First-principles data

[RPA, on RPBE's structures] orthorhombic Ho-Ni-Cu compound Ho₂Ni₂Cu (Immm), (001) facet: RPA adsorption energy of CO = -1.59 eV
[RPA, on RPBE's structures] rhombohedral Rh-Pt-Sn compound Rh₂PtSn (R-3m), (0001) facet, sites: 2: RPA adsorption energy of CO = -1.15 eV
[RPA, on RPBE's structures] triclinic scandium zirconium molybdenum nitride Sc₂ZrMoN₄ (P-1), (10-1) facet: RPA adsorption energy of CO = -1.12 eV
[RPA, on RPBE's structures] NbRh4Be3 (P4/mmm), (112) surface: RPA adsorption energy of CO = -1.51 eV
[RPA, on RPBE's structures] orthorhombic Hf₃BN₂ (Immm), (101) facet, sites: 2: RPA adsorption energy of CO = -1.94 eV
[RPA, on RPBE's structures] Na2Nb3O6 (P63/mcm), (0001) surface, sites: 2: RPA adsorption energy of CO = -0.13 eV
[RPA, on RPBE's structures] cubic titanium tantalum nitride Ti₃TaN₄ (Pm-3m), (100) facet, sites: 2: RPA adsorption energy of CO = -0.81 eV
[RPA, on RPBE's structures] rhombohedral nickel gallium germanide Ni₂GaGe₃ (R3m), (0001) facet, sites: 2: RPA adsorption energy of CO = -0.11 eV
[RPA, on RPBE's structures] Nb2Au2C (P-3m1), (0001) surface, sites: 2: RPA adsorption energy of CO = -0.41 eV
[RPA, on RPBE's structures] NiBi (Cmcm), (010) surface: RPA adsorption energy of CO = -0.66 eV, atomic hydrogen adsorption energy minus CO adsorption energy within the random-phase approximation (RPA) = 0.76 eV
[RPA, on RPBE's structures] NiGaGe (F-43m), (111) surface, sites: 2: RPA adsorption energy of CO = -0.94 eV
[RPA, on RPBE's structures] tetragonal scandium hafnium tantalum nitride Sc₂HfTaN₄ (P4/mmm), (100) facet, sites: 2: RPA adsorption energy of CO = -1.25 eV
[RPA, on RPBE's structures] trigonal Ti-Rh-Ga compound TiRh₃Ga₂ (P-3m1), (11-20) facet, sites: 2: RPA adsorption energy of CO = -1.29 eV
[RPA, on RPBE's structures] tetragonal Hf-Ir-Ga compound HfIr₅Ga₂ (I4/mmm), (001) facet, sites: 2: RPA adsorption energy of CO = -0.71 eV
[RPA, on RPBE's structures] ZrTa2Al2C2 (R-3m), (0001) surface, sites: 2: RPA adsorption energy of CO = -1.40 eV
[RPA, on RPBE's structures] rock salt niobium carbide (Fm-3m), (100) facet, sites: 2: RPA adsorption energy of CO = -0.55 eV
[RPA, on RPBE's structures] tetragonal pentaniobium trisilicide (I4/mcm), (110) facet: RPA adsorption energy of CO = -2.61 eV
[RPA, on RPBE's structures] NiAs-type IrSn, (10-10) facet, sites: 2: RPA adsorption energy of CO = -1.47 eV
[RPA, on RPBE's structures] hexagonal vanadium gallium carbide V₃Ga₂C₂ (P6₃/mmc), (0001) facet, sites: 2: RPA adsorption energy of CO = -0.14 eV
[RPA, on RPBE's structures] tetragonal BeZnSi₂As₄ (I-4), (100) facet, sites: 1: RPA adsorption energy of CO = -0.37 eV
[RPA, on RPBE's structures] trigonal tantalum gold carbide Ta₂Au₂C (P-3m1), (0001) facet, sites: 2: RPA adsorption energy of CO = -0.51 eV